Calculated properties

compound  space group  system  functional  remark  result
In-O bond breaking by F⁻(aq) in In2O3 modeled as an In(OH)2(H2O)-OIn(OH)2(H2O) cluster  -  microsolvated by 3 extra waters, 1 mol/L etchant, metal binds the entering ligand first  r²SCAN-D4/SMD//B3LYP-D4  this method missed its lab check; the change with temperature is unreliable; the metal has fewer neighbors than in many solids, so may react far more easily than its film; the metal may hold too few waters; ωB97M-V's barriers on metals are below measured ones; forms with a further bridge, which can be much lower, were left out  decadic logarithm of the Eyring–Polanyi rate per bond in s⁻¹ at 80 °C with etchant at 1 mol dm⁻³ 7.5
monoclinic As2Se3  -  substitutional Re on the As site, 4e Wyckoff site, 3 Se neighbours, mean distance 2.43 Å  DD-RSH-CAM  a lower state may be missing  zero-phonon line for electron capture in charge state +1 1.17 eV; lattice relaxation energy for electron capture by the +1 charge state 0.30 eV; ⟨ħω⟩ (e⁻ capture, initial q = +1) 10 meV; Huang–Rhys factor S (lower bound, electron capture, q = +1) 29.5; classical barrier for nonradiative electron capture in the +1 charge state 0.64 eV; vertical emission energy for radiative electron capture by the +1 state 0.87 eV
Ni-Al compound Ni2Al3  P-3m1, #164  V_Al–Cl complex, lowest among the symmetry-inequivalent Al sites, Cl coordinated by 3 Al + 1 Ni, host Ni relaxed off ideal positions  DFT (r2SCAN)  -  net Bader charge of chlorine -0.85 e; Bader atomic volume of chlorine 21.2 Å3
otherwise H-passivated Ge(001)-(2×1) surface  -  band of the antisymmetric stretch of H bonded to B and Ge (mixed with the symmetric stretch of H bonded to B and Ge; one mode per cell) at the reacting site after the step B2H6(g) → BH3* + BH3(g) (at the two atoms of one dimer (bare Ge and bare Ge)), 2.6 nm² surface cell  r²SCAN+rVV10  the product may have lower forms  harmonic normal-mode frequency 1377 cm⁻¹; vibrational wavenumber in the harmonic approximation with hydrogen exchanged for deuterium 979 cm⁻¹